First-principles data

r²SCAN+SOC run on ScBiS2 [C2/c], (010) surface, 9.1 Å film (remark: doubtful: it includes the strain energy of another functional's geometry) finished: specific surface energy = 0.63 J/m^2
PET-MAD-S 1.6 (machine-learned potential) run on RbNaHgF6 [P312], (11-20) surface, 8.8 Å film finished: specific surface energy = 0.33 J/m^2
r²SCAN+SOC run on tetragonal Y3ScAg2 [P4/mmm, no. 123], (101) surface, d_slab = 13.6 Å (remark: doubtful: it includes the strain energy of another functional's geometry) finished: specific surface energy = 1.19 J/m^2
HSE06 run on orthorhombic RbKAuAs [Ama2, no. 40], (110) surface, d_slab = 9.7 Å (remark: doubtful: it includes the strain energy of another functional's geometry) finished: specific surface energy = 0.50 J/m^2